Crystal, Case, Method, Remark, W-O bond length of the newly formed bond in the product [Å]
(0001) face of 4H-SiC with one OH bound to each top Si atom, "reaction O-H* + WF6 → O-WF5* + HF (first ligand exchange), lateral cell area of 0.98 nm²", r²SCAN+rVV10, on the hexagonally stacked one of this polytype's two terraces, 1.85